crystal  symmetry  theory  result  experimental value
pyroxmangite (MnSiO3)  -  r2SCAN+U shifted to the HSE06 gap  refractive index extrapolated to infinite wavelength 1.71; ε_inf 2.93; index of refraction n for 589 nm light 1.73; birefringence Δn at long wavelengths 0.015; Δn at 589 nm 0.016; Abbe coefficient 56  MnSiO3 (rhodonite, P-1): refractive index = 1.72 (single crystal, at 589 nm, mean of the principal indices), size of the birefringence = 0.014 (natural gem mineral)
monoclinic K2LaBiO4  P2/m, no. 10  r2SCAN shifted to the HSE06 gap+SOC  refractive index extrapolated to infinite wavelength 2.10; ε_inf 4.42; index of refraction n for 589 nm light 2.20; birefringence Δn at long wavelengths 0.163; Δn at 589 nm 0.188; photon energy hν at the 1 per micron onset of direct absorption 2.99 eV  -
trigonal Ca2(OH)2BrCl  P3m1, no. 156  r2SCAN shifted to the HSE06 gap  refractive index extrapolated to infinite wavelength 1.72; ε_inf 2.95; index of refraction n for 589 nm light 1.74; birefringence Δn at long wavelengths 0.007; Δn at 589 nm 0.006; Abbe coefficient 44  -
Rb4NaNp3O12  Im-3m  r2SCAN shifted to the HSE06 gap  refractive index extrapolated to infinite wavelength 1.96; ε_inf 3.86; index of refraction n for 589 nm light 2.02; Abbe coefficient 24; photon energy hν at the 1 per micron onset of direct absorption 4.11 eV; calculated absorption onset energy minus bandgap 1.20 eV  -